DFT results

cubic antiperovskite Ca3GeO [Pm-3m], As on Ge's site by HSE06 hybrid DFT => trap level Et − Ev (+1/0) 0.49 eV, trap depth Ec − Et (+1/0) 0.00 eV
Bi3SbO7 [P-1], antimony-on-bismuth antisite defect, Wyckoff site 2i, x = 0.26, y = 0.5, z = 0.88 by r2SCAN with HSE06 band edges (remark: further charges may be stable) => trap level Et − Ev (+2/0) 1.18 eV, trap depth Ec − Et (+2/0) 2.35 eV
GaAl3N4 [Cm], magnesium atom occupying a gallium lattice site by HSE06 hybrid DFT (remark: further charges may be stable) => trap level Et − Ev (0/-1) 0.61 eV, trap depth Ec − Et (0/-1) 4.28 eV
AgCu2NbSe4 [P-42m], gadolinium atom occupying a silver lattice site by HSE06 hybrid DFT (remark: 4f levels left out) => trap level Et − Ev (+2/+1) 0.62 eV, trap depth Ec − Et (+2/+1) 1.40 eV, trap level Et − Ev (+1/0) 1.24 eV, trap depth Ec − Et (+1/0) 0.78 eV, trap level Et − Ev (0/-1) 1.96 eV, trap depth Ec − Et (0/-1) 0.05 eV
wolframite-type MgMoO4 [P2/c], Mo vacancy by r2SCAN with HSE06 band edges => trap level Et − Ev (+4/+3) 0.17 eV, trap depth Ec − Et (+4/+3) 3.78 eV, trap level Et − Ev (+3/+2) 0.54 eV, trap depth Ec − Et (+3/+2) 3.41 eV, trap level Et − Ev (+2/+1) 0.55 eV, trap depth Ec − Et (+2/+1) 3.40 eV
La2ZnTiO6 [P21/c], missing titanium atom by r2SCAN with HSE06 band edges => trap level Et − Ev (-2/-4) 1.32 eV, trap depth Ec − Et (-2/-4) 3.37 eV
diamond cubic Si [Fd-3m], S on Si's site next to Sb on Si's site by r2SCAN meta-GGA => trap level Et − Ev (+1/0) 0.72 eV
monoclinic HfO2, magnesium atom occupying a hafnium lattice site neighboring a zirconium atom occupying a hafnium lattice site by r2SCAN meta-GGA => trap level Et − Ev (0/-2) 0.46 eV
KAsF6 [R-3m], sulfur atom occupying a fluorine lattice site by HSE06 hybrid DFT (remark: further charges may be stable) => trap level Et − Ev (0/-1) 5.78 eV, trap depth Ec − Et (0/-1) 2.18 eV
alpha-BaCu2Se2, nickel atom occupying a copper lattice site, Wyckoff position 4c at (0.08, 0.25, 0.46) by HSE06 hybrid DFT => trap level Et − Ev (0/-1) 1.62 eV, trap depth Ec − Et (0/-1) 0.07 eV
AgMg2InSe4 [I-42m], magnesium-on-silver antisite defect by r2SCAN+rVV10 with HSE06 band edges => trap level Et − Ev (+1/0) 2.18 eV, trap depth Ec − Et (+1/0) 0.04 eV
Bi3InSn2Se8 [C2/m], zirconium atom occupying a bismuth lattice site, site at 0 0 0, multiplicity 2, Wyckoff letter a by r2SCAN+rVV10 with HSE06 band edges => trap level Et − Ev (+1/0) 0.65 eV, trap depth Ec − Et (+1/0) 0.00 eV
Ca3AlN3 [P21/c], Fe on Al's site by r2SCAN with HSE06 band edges => trap level Et − Ev (0/-1) 2.54 eV, trap depth Ec − Et (0/-1) 1.10 eV, trap level Et − Ev (-1/-2) 3.61 eV, trap depth Ec − Et (-1/-2) 0.03 eV
CaV2O6 [C2/m], vanadium-on-calcium antisite defect by r2SCAN with HSE06 band edges => trap level Et − Ev (0/-1) 3.73 eV, trap depth Ec − Et (0/-1) 0.77 eV
Cu2ZnGeSe2S2 [Pmn21], Al on Ge's site by r2SCAN with HSE06 band edges => trap level Et − Ev (0/-1) 0.06 eV, trap depth Ec − Et (0/-1) 1.40 eV
V2O3(SeO3)2 [P21/c], missing oxygen atom, crystallographic site 4e, x/a = 0.06, y/b = 0.54, z/c = 0.84 by HSE06 hybrid DFT (remark: further charges may be stable) => trap level Et − Ev (+2/0) 2.14 eV, trap depth Ec − Et (+2/0) 1.17 eV
Ba2LaTaO6 [C2/m], N on O's site, site 8j at 0.04 0.27 0.31 by DD-RSH-CAM => trap level Et − Ev (+3/+2) 2.15 eV, trap depth Ec − Et (+3/+2) 4.16 eV, trap level Et − Ev (0/-1) 2.96 eV, trap depth Ec − Et (0/-1) 3.35 eV
cubic ZnIn2S4 [Fd-3m], nickel atom occupying a zinc lattice site by HSE06 hybrid DFT => trap level Et − Ev (+3/0) 0.18 eV, trap depth Ec − Et (+3/0) 2.18 eV, trap level Et − Ev (0/-1) 1.92 eV, trap depth Ec − Et (0/-1) 0.44 eV
CsLiHgTe2 [I-4m2], mercury-on-cesium antisite defect by DD-RSH-CAM => trap level Et − Ev (+1/-1) 0.62 eV, trap depth Ec − Et (+1/-1) 1.33 eV
ScTaO4 [Pnc2], fluorine atom occupying an oxygen lattice site, Wyckoff position 4c at (0.19, 0.21, 0.29) by HSE06 hybrid DFT (remark: further charges may be stable) => trap level Et − Ev (+1/0) 4.94 eV, trap depth Ec − Et (+1/0) 0.31 eV
Rb2GeS3 [C2/m], chlorine atom occupying a sulfur lattice site, Wyckoff site 4i, x = 0.39, y = 0, z = 0.59 by HSE06 hybrid DFT (remark: further charges may be stable) => trap level Et − Ev (+1/-1) 2.24 eV, trap depth Ec − Et (+1/-1) 1.15 eV
Cu10Te4S13 [Cm], hydrogen interstitial by r2SCAN with HSE06 band edges => trap level Et − Ev (+1/0) 0.87 eV, trap depth Ec − Et (+1/0) 0.38 eV, trap level Et − Ev (0/-1) 1.03 eV, trap depth Ec − Et (0/-1) 0.22 eV
CsNiCl3-type CsCdBr3, hydrogen interstitial by HSE06 hybrid DFT => trap level Et − Ev (+1/-1) 2.68 eV, trap depth Ec − Et (+1/-1) 1.43 eV
SrZrF6 [Cmme], interstitial H by DD-RSH-CAM => trap level Et − Ev (+1/-1) 8.86 eV, trap depth Ec − Et (+1/-1) 3.72 eV
Ag3Sn2Si3P6 [I-43m], hydrogen interstitial by r2SCAN with HSE06 band edges (remark: further charges may be stable) => trap level Et − Ev (+1/-1) 0.10 eV, trap depth Ec − Et (+1/-1) 0.41 eV
YBiSe3 [P21/m], missing selenium atom, crystallographic site 2e, x/a = 0.75, y/b = 0.25, z/c = -0.02 by DD-RSH-CAM (remark: further charges may be stable) => trap level Et − Ev (+2/0) 0.93 eV, trap depth Ec − Et (+2/0) 1.12 eV, trap level Et − Ev (0/-2) 1.45 eV, trap depth Ec − Et (0/-2) 0.60 eV
InN [F-43m], O on N's site by r2SCAN with HSE06 band edges (remark: further charges may be stable; Its formation energy is below zero at every Fermi level, so either the crystal takes up this defect in bulk, or a competing phase that would limit it isn't listed) => trap level Et − Ev (+1/0) 0.46 eV, trap depth Ec − Et (+1/0) 0.01 eV
TeSe2 [R-3m], lithium interstitial by r2SCAN+rVV10 with HSE06 band edges => trap level Et − Ev (+1/0) 0.41 eV, trap depth Ec − Et (+1/0) 0.00 eV
Li2PtH6 [Fm-3m], native platinum interstitial by HSE06 hybrid DFT (remark: further charges may be stable) => trap level Et − Ev (+1/0) 2.52 eV, trap depth Ec − Et (+1/0) 1.38 eV, trap level Et − Ev (0/-1) 3.76 eV, trap depth Ec − Et (0/-1) 0.14 eV, trap level Et − Ev (-1/-2) 3.77 eV, trap depth Ec − Et (-1/-2) 0.13 eV
Ca4Ta2O9 [P21/c], fluorine atom occupying an oxygen lattice site, crystallographic site 4e, x/a = 0.2, y/b = 0.7, z/c = 0.63 by r2SCAN with HSE06 band edges (remark: further charges may be stable) => trap level Et − Ev (+1/0) 4.83 eV, trap depth Ec − Et (+1/0) 0.75 eV
monoclinic ZrO2 [P21/c], Pt on Zr's site by HSE06 hybrid DFT => trap level Et − Ev (-2/-4) 4.57 eV, trap depth Ec − Et (-2/-4) 0.69 eV
KNdS2 [R-3m], potassium-on-neodymium antisite defect by r2SCAN+rVV10 with HSE06 band edges (remark: further charges may be stable; 4f levels left out) => trap level Et − Ev (-1/-2) 0.97 eV, trap depth Ec − Et (-1/-2) 2.16 eV